Computed values

[r2SCAN meta-GGA] amorphous Y0.9Al0.1O1.5 on GaAs (remark: a learned potential made the glass; this method failed its lab check): density of the insulating layer = 4.790 g cm⁻³, insulator's high-frequency relative permittivity ε_∞ = 3.676
[r2SCAN meta-GGA] amorphous Y0.7Al0.3O1.09N0.27/1L WS2 interface (remark: a learned potential made the glass; this method failed its lab check): density of the insulating layer = 4.509 g cm⁻³, insulator's high-frequency relative permittivity ε_∞ = 3.971
[r2SCAN meta-GGA] amorphous Y0.7Si0.3O1.65/GaN interface (remark: a learned potential made the glass): density of the insulating layer = 4.330 g cm⁻³, insulator's high-frequency relative permittivity ε_∞ = 3.310
[r2SCAN meta-GGA] amorphous AlTaO4/InP interface (remark: a learned potential made the glass; this method failed its lab check): density of the insulating layer = 5.260 g cm⁻³, insulator's high-frequency relative permittivity ε_∞ = 3.216
[r2SCAN meta-GGA] amorphous Zr0.9Hf0.1O2 on SiGe (remark: a learned potential made the glass; this method failed its lab check): density of the insulating layer = 5.627 g cm⁻³, insulator's high-frequency relative permittivity ε_∞ = 4.476
[r2SCAN meta-GGA] amorphous Sc0.7B0.3O1.5/4H-SiC interface (remark: a learned potential made the glass): density of the insulating layer = 2.957 g cm⁻³, insulator's high-frequency relative permittivity ε_∞ = 3.350
[r2SCAN meta-GGA] amorphous Mg1O0.61N0.26 on monolayer WSe2 (remark: a learned potential made the glass; this method failed its lab check): density of the insulating layer = 2.766 g cm⁻³, insulator's high-frequency relative permittivity ε_∞ = 3.708
[r2SCAN meta-GGA] amorphous Ga0.8Si0.2O1.16N0.29 on GaAs (remark: a learned potential made the glass; this method failed its lab check): density of the insulating layer = 4.208 g cm⁻³, insulator's high-frequency relative permittivity ε_∞ = 3.296
[r2SCAN meta-GGA] amorphous Y0.6Al0.4O1.5/4H-SiC interface (remark: a learned potential made the glass): density of the insulating layer = 4.285 g cm⁻³, insulator's high-frequency relative permittivity ε_∞ = 3.353
[r2SCAN meta-GGA] amorphous B0.7Hf0.3ON0.43/GaN interface (remark: a learned potential made the glass): density of the insulating layer = 4.388 g cm⁻³, insulator's high-frequency relative permittivity ε_∞ = 3.113
[r2SCAN meta-GGA] amorphous Ta0.9Y0.1O2.4/1L WS2 interface (remark: a learned potential made the glass; this method failed its lab check): density of the insulating layer = 6.739 g cm⁻³, insulator's high-frequency relative permittivity ε_∞ = 3.886
[r2SCAN meta-GGA] amorphous BeSrO2/4H-SiC interface (remark: a learned potential made the glass): density of the insulating layer = 3.771 g cm⁻³, insulator's high-frequency relative permittivity ε_∞ = 2.975
[r2SCAN meta-GGA] amorphous La0.6Hf0.4O1.7 on GaN (remark: a learned potential made the glass): density of the insulating layer = 7.207 g cm⁻³, insulator's high-frequency relative permittivity ε_∞ = 4.134
[r2SCAN meta-GGA] amorphous Ga0.9Sn0.1O1.55/GaN interface (remark: a learned potential made the glass): density of the insulating layer = 5.217 g cm⁻³, insulator's high-frequency relative permittivity ε_∞ = 3.542
[r2SCAN meta-GGA] amorphous Si0.9Hf0.1O2/Si interface (remark: a learned potential made the glass; this method failed its lab check): density of the insulating layer = 2.778 g cm⁻³, insulator's high-frequency relative permittivity ε_∞ = 2.253
[r2SCAN meta-GGA] amorphous Zr0.8Si0.2O2/1L WS2 interface (remark: a learned potential made the glass; this method failed its lab check): density of the insulating layer = 4.483 g cm⁻³, insulator's high-frequency relative permittivity ε_∞ = 3.846
[r2SCAN meta-GGA] amorphous Si0.9Y0.1O1.95/Ge interface (remark: a learned potential made the glass; this method failed its lab check): density of the insulating layer = 2.461 g cm⁻³, insulator's high-frequency relative permittivity ε_∞ = 2.251
[r2SCAN meta-GGA] amorphous Hf0.8Si0.2O1.45N0.36 on monolayer MoTe2 (remark: a learned potential made the glass; this method failed its lab check): density of the insulating layer = 7.670 g cm⁻³, insulator's high-frequency relative permittivity ε_∞ = 4.077
[r2SCAN meta-GGA] amorphous B0.6Sc0.4O1.5 on 4H-SiC (remark: a learned potential made the glass): density of the insulating layer = 2.461 g cm⁻³, insulator's high-frequency relative permittivity ε_∞ = 2.789
[r2SCAN meta-GGA] amorphous Ga0.9Hf0.1O1.55 on 4H-SiC (remark: a learned potential made the glass): density of the insulating layer = 5.548 g cm⁻³, insulator's high-frequency relative permittivity ε_∞ = 3.504
[r2SCAN meta-GGA] amorphous P2Ti2O9/4H-SiC interface (remark: a learned potential made the glass): density of the insulating layer = 2.395 g cm⁻³, insulator's high-frequency relative permittivity ε_∞ = 2.938
[r2SCAN meta-GGA] amorphous Y0.8Ti0.2O1.6/GaN interface (remark: a learned potential made the glass): density of the insulating layer = 4.732 g cm⁻³, insulator's high-frequency relative permittivity ε_∞ = 3.959
[r2SCAN meta-GGA] amorphous AlBO3/4H-SiC interface (remark: a learned potential made the glass): density of the insulating layer = 2.265 g cm⁻³, insulator's high-frequency relative permittivity ε_∞ = 2.307
[r2SCAN meta-GGA] amorphous B0.9Ti0.1O1.55/4H-SiC interface (remark: a learned potential made the glass): density of the insulating layer = 1.670 g cm⁻³, insulator's high-frequency relative permittivity ε_∞ = 2.120